Computed values

Task: estimate the GGA-PBE result for a neutral native Pb interstitial in B1 PbTe (supercell size: 32 atoms).
Answer: largest shift of a host atom 0.377 Å

Task: estimate the GGA-PBEsol result for a neutral N vacancy (site 2 of 2) in orthorhombic MgSiN2 [Pna21] (32-atom cell).
Answer: largest shift of a host atom 0.113 Å

Task: estimate the GGA-PBEsol result for a neutral Ge interstitial in TiGeSb [P4/nmm] (24-atom cell).
Answer: largest shift of a host atom 0.545 Å

Q: What does GGA-PBEsol give for neutral O in an interstitial position in Al₄P₃As [I4̄2m] (40-atom simulation cell, -0.5% equibiaxial strain parallel to (001))?
A: The largest shift of a host atom is 0.436 Å.

Task: estimate the GGA-PBEsol result for a neutral H interstitial in GaAl3O6 [R3] (40-atom cell).
Answer: largest shift of a host atom 0.344 Å

Task: estimate the GGA-PBEsol result for neutral Li in an interstitial position in K₂BrCl [P4/mmm] (supercell size: 32 atoms).
Answer: largest shift of a host atom 0.437 Å

Task: estimate the GGA-PBE result for a neutral vacant N site (site 7 of 8) in SnGeSi₄N₈ [Pm] (supercell size: 28 atoms).
Answer: largest shift of a host atom 0.185 Å

Task: estimate the GGA-PBE result for a neutral vacant O site (next to 1 Hf) in Pb₂HfTiO₆ [Cm] (supercell size: 30 atoms).
Answer: largest shift of a host atom 0.527 Å

Q: What does r2SCAN meta-GGA give for a neutral native K interstitial in K₅Cl₄I [C2/m] (supercell size: 30 atoms)?
A: The largest shift of a host atom is 0.635 Å.

Task: estimate the GGA-PBEsol result for a neutral native Si interstitial in GeSi₁₁ [Cm] (supercell size: 36 atoms).
Answer: largest shift of a host atom 0.098 Å

Q: What does GGA-PBEsol give for a neutral native Li interstitial in 9R Li [R3̄m] (supercell size: 48 atoms)?
A: The largest shift of a host atom is 1.202 Å.

Task: estimate the GGA-PBEsol result for neutral H in an interstitial position in LiC [Immm] (32-atom simulation cell, -1.2% equibiaxial strain parallel to (001)).
Answer: largest shift of a host atom 0.130 Å

Task: estimate the r2SCAN meta-GGA result for neutral O in an interstitial position in HfNbC₂ [R3̄m] (supercell size: 28 atoms).
Answer: largest shift of a host atom 0.238 Å

Q: What does GGA-PBEsol give for a neutral vacant O site (site 1 of 6) in HfZr₃O₈ [Amm2] (supercell size: 24 atoms)?
A: The largest shift of a host atom is 0.078 Å.

Q: What does GGA-PBEsol give for a neutral native Te interstitial in Cd₅SeTe₄ [Cm] (supercell size: 30 atoms)?
A: The largest shift of a host atom is 1.373 Å.

Q: What does GGA-PBEsol give for neutral Cu in an interstitial position in Hg₃Zn₂SeTe₄ [Cm] (supercell size: 30 atoms)?
A: The largest shift of a host atom is 2.062 Å.

Task: estimate the GGA-PBEsol result for a neutral Pb interstitial in BaPbZr2O6 [Amm2] (30-atom cell).
Answer: largest shift of a host atom 1.096 Å

Task: estimate the GGA-PBEsol result for neutral H in an interstitial position in Au (supercell size: 27 atoms).
Answer: largest shift of a host atom 0.093 Å

Task: estimate the GGA-PBE result for a neutral native Fe interstitial in FePCl [Pmn2₁] (supercell size: 24 atoms).
Answer: largest shift of a host atom 0.134 Å

Q: What does GGA-PBEsol give for a neutral H interstitial in HfZrO4 [Pc] (24-atom cell)?
A: The largest shift of a host atom is 0.255 Å.

Q: What does GGA-PBEsol give for a neutral vacant O site (site 3 of 4) in BaSrTi₂O₆ [Pm] (supercell size: 30 atoms)?
A: The largest shift of a host atom is 0.242 Å.

Task: estimate the GGA-PBEsol result for a neutral vacant B site in LiBSTe [Pmm2] (supercell size: 32 atoms).
Answer: largest shift of a host atom 0.276 Å

Q: What does GGA-PBE give for neutral O in an interstitial position in W₃GeSi₅ [Cm] (supercell size: 27 atoms)?
A: The largest shift of a host atom is 0.316 Å.

Task: estimate the DFT-LDA result for neutral H in an interstitial position in MgCdZn₂O₄ [P3m1] (supercell size: 32 atoms).
Answer: largest shift of a host atom 0.433 Å

Q: What does r2SCAN meta-GGA give for a neutral O interstitial in KFeCl4 [P21/c] (24-atom cell)?
A: The largest shift of a host atom is 0.757 Å.

Task: estimate the GGA-PBE result for a neutral O interstitial in InGaZnO4 [R3m] (28-atom cell).
Answer: largest shift of a host atom 0.674 Å

Task: estimate the rVV10 result for a neutral native Mo interstitial in W₂Mo₂S₇Te [Cm] (supercell size: 24 atoms) (remark: doubtful: the cells may differ in a second way, such as a distortion that only some of them made, so their differences needn't come from the stated change).
Answer: largest shift of a host atom 3.109 Å

Task: estimate the GGA-PBEsol result for a neutral Te interstitial in Cd6S3Se2Te [Cm] (36-atom cell).
Answer: largest shift of a host atom 1.618 Å

Task: estimate the GGA-PBEsol result for a neutral native Te interstitial in MgCd₃Se₂Te₂ [Pm] (supercell size: 32 atoms).
Answer: largest shift of a host atom 1.428 Å

Task: estimate the rev-vdW-DF2 result for a neutral vacant B site in GaBS₂ [P6̄m2] (supercell size: 32 atoms).
Answer: largest shift of a host atom 0.472 Å

Q: What does r2SCAN meta-GGA give for neutral F in an interstitial position in Si₅GeN₈ [Pm] (supercell size: 28 atoms)?
A: The largest shift of a host atom is 0.416 Å.

Task: estimate the GGA-PBEsol result for a neutral F interstitial in BeSO4 [I-4] (30-atom cell).
Answer: largest shift of a host atom 0.985 Å